Within PBEsol, the point defect Sn$_{Al}$ (site 3 of 3) in Al$_{5}$Sc$_{4}$Ba (space group P4/mmm) (1/20 substitution) is found to have a density of states within about 0.4 eV of the Fermi level of 0.638 states/eV per atom.
Hg substituting for Zn (site 1 of 4) in IrCuZn6 (space group Pmm2) (1 in 24) was studied in PBEsol, where its density of states within about 0.4 eV of the Fermi level equals 0.295 states/eV per atom.
Within PBEsol, the neutral point defect Va$_{Cu}$ in Cu$_{2}$UAs$_{2}$ (space group P-3m1) (30-atom host supercell, chemical potentials taken from the elemental phases) is found to have a formation energy of 0.58 eV.
Cd$_{2}$BeSeTe$_{2}$ (space group Imm2) was studied in PET-OMat-S (machine-learned potential), where its volume equals 29.2 Å³/atom.
Within HSEsol, a (001) film of GeO2 (about 10 Å thick) is found to have a calculated smallest direct gap of 3.740 eV.
A (110) film of Rb2MnCu2Te4 (about 8 Å thick (on the ordered crystal's own axes)) was studied in r2SCAN, where its largest spin moment on one atom equals 3.833 μB.
A (001) film of Al$_{2}$NiPd$_{6}$ (~12 Å slab cut parallel to {110} of the tetragonal parent structure, with In occupying the outermost Al sites) was studied in PBEsol, where its work function equals 4.68 eV.
The (11-20) surface plane of Sc$_{2}$SbTe (space group R-3m) (thickness t = 6.2 Å) was studied in TASK, where its work function equals 3.19 eV.
The (11-20) surface plane of Al$_{3}$Cu$_{2}$Ta$_{3}$ (space group P3m1) (thickness t = 8.7 Å) was studied in PBEsol, where its surface energy equals 1.82 J/m2.
Within TPSS, the (11-20) surface plane of Cd$_{3}$Mg$_{2}$S$_{4}$Se (space group R3m) (thickness t = 8.2 Å) (remark: doubtful: it includes the strain energy of another functional's geometry) is found to have a surface energy of 0.39 J/m2.
The (10-10) surface of Ti3TaSn2 (space group P-3m1) (16.1 Å film) was studied in PBEsol, where its work function equals 4.21 eV.
Within PBEsol, the neutral point defect Va$_{Ni}$ (site 1 of 2) in Ni$_{6}$PdFe (space group P-6m2) (24-atom host supercell, chemical potentials taken from the elemental phases) is found to have a formation energy of 1.46 eV.